r2SCAN+rVV10 run on monoclinic Nb5CrCN5 [#6], Hf_Nb (site 2 of 5), 1 in 10 (remark: not the ground state) finished: substitution energy E_sub = -1.2 eV
HSE06 run on orthorhombic BaPdZn2(001) slab [#63], 11.3 Å film finished: electronic density of states near the Fermi level (within about 0.2 eV) = 0.405 states/eV per atom
HISS run on tetragonal MgTi2Nb [#123] finished: electronic density of states near the Fermi level (within about 0.4 eV) = 0.898 states/eV per atom
HSE06 run on Au6AgIn2, (100)-oriented film, about 9 Å thick finished: electronic density of states near the Fermi level (within about 0.2 eV) = 0.267 states/eV per atom
r2SCAN+SOC run on tetragonal MgPd5Al4 [#123] (remark: doubtful: it includes the strain energy of another functional's geometry) finished: E_form = -0.9 eV atom⁻¹
MS-B86bl run on Pt2Ni3Sn4 [P3m1], neutral Sn-on-Pt antisite (8-fold site), 36-atom cell finished: electronic density of states near the Fermi level (within about 0.4 eV) = 0.447 states/eV per atom
mTASK run on monoclinic Bi3As5Se12 [#6] finished: effective mass of electrons = 0.29 m_0
r2SCAN run on hexagonal V4AuC2S(11-20) slab [#187], 6.0 Å film finished: surface energy per unit area = 2.3 J m⁻²
r2SCAN run on monoclinic Ti2V2SiC2 [#12] finished: electronic density of states near the Fermi level (within about 0.4 eV) = 0.585 states/eV per atom
r2SCAN-L run on trigonal Nb6InS8 [#143], S_Nb^× (site 1 of 2), 30-atom cell, from the pure elements (remark: doubtful: it includes the strain energy of another functional's geometry) finished: defect formation enthalpy ΔHf = 3.3 eV
HSE06 run on cubic Ca2RuH6(111) slab [#225], 8.2 Å film finished: theoretical min. direct gap = 3.968 eV
r2SCAN run on ZnIn6SiN8 [P-42m], Al substituting for Si, 1 in 4 finished: substitution energy E_sub = 0.8 eV
MACE-MPA-0 (machine-learned potential) run on monoclinic Cu4In3Sn3BiSb [#6] finished: E_form = 0.0 eV atom⁻¹
PET-OMat-S (machine-learned potential) run on ZrTa2Al4 [I4/mmm], (101) surface, 12.6 Å film finished: surface energy per unit area = 1.9 J m⁻²
r2SCAN run on cubic Ti2Ir6B [#225], V_B^×, 36-atom cell finished: electronic density of states near the Fermi level (within about 0.4 eV) = 0.330 states/eV per atom
mBEEF run on rhombohedral Nb2Mn3Ge [#166], V_Mn^×, 24-atom cell, from the pure elements (remark: doubtful: it includes the strain energy of another functional's geometry) finished: defect formation enthalpy ΔHf = 2.1 eV
HSE06 run on tetragonal NbIr8 [#139], Nb_Ir^× (next to 11 Ir and 1 Nb), 27-atom cell finished: electronic density of states near the Fermi level (within about 0.4 eV) = 0.691 states/eV per atom
HSE06 run on cubic ordered K0.25Li0.75TaO3 [#204], Ge_Ta, 1 in 8 finished: theoretical widest DOS gap near the Fermi level EF = 3.997 eV, theoretical energy of the lowest unoccupied state relative to the highest occupied state = 0.000 eV, total spin moment per cell = 1 μ_B, maximum local spin moment = 0.140 μ_B
LDA run on tetragonal ordered Sn0.2Ge0.8 [#88] finished: electronic density of states near the Fermi level (within about 0.2 eV) = 0.018 states/eV per atom
PET-OMat-S (machine-learned potential) run on Ti4AlSnC2 [P-6m2], (11-20) surface, 7.7 Å film finished: surface energy per unit area = 2.1 J m⁻²
r2SCAN run on trigonal AgAlS2 [#156] finished: shear modulus (VRH average) = 34.58 GPa, Hill Young's modulus EH = 91.39 GPa, c11 = 136.8 GPa, c12 = 54.67 GPa, c13 = 50.44 GPa, c33 = 189.8 GPa
HSE06 run on LaBi3, (100)-oriented film, about 9 Å thick ({110} on the underlying tetragonal axes), with Pb for the outermost Bi finished: theoretical band gap Eg = 0.0 eV
r2SCAN run on monoclinic KCaBrI2(010) slab [#11], 6.9 Å film finished: nearest-neighbor distance averaged over all atoms = 2.976 angstrom, film thickness (nucleus to nucleus) = 7.602 angstrom, shortest interatomic distance d_min = 2.683 angstrom
HSE06 run on Sr2SbBr [I41/amd], (110) surface, 9.2 Å film finished: nearest-neighbor distance averaged over all atoms = 3.098 angstrom, film thickness (nucleus to nucleus) = 7.208 angstrom, shortest interatomic distance d_min = 3.067 angstrom
r2SCAN run on orthorhombic ordered Cd0.25Zn0.75S0.75Te0.25 [#44] finished: effective mass of electrons = 0.17 m_0
r2SCAN run on orthorhombic Mg3Pd3Ga2(001) slab [#63], 19.6 Å film finished: theoretical band gap Eg = 0.0 eV
HSE06 run on tetragonal V2CoPd(110) slab [#123], 7.4 Å film finished: theoretical band gap Eg = 0.0 eV
PBEsol run on monoclinic Na2Cu2CrTe4 [#12] finished: V/N = 24 Å³/atom
PBEsol run on orthorhombic In2GaP2Sb [#44] finished: min. optical phonon freq. at Γ (imag. as negative) = 58.34 1/cm
r2SCAN run on tetragonal NiCuAl [#107], V_Cu^×, 27-atom cell, from the pure elements finished: defect formation enthalpy ΔHf = 1.0 eV
r2SCAN+rVV10 run on tetragonal Ni5GaAs [#123], Si_As, 1 in 4 finished: substitution energy E_sub = -0.3 eV
HISS run on ScIn2N3 [Cc], Mg substituting for In (site 2 of 2), 1 in 12 (remark: doubtful) finished: total spin moment per cell = 1 μ_B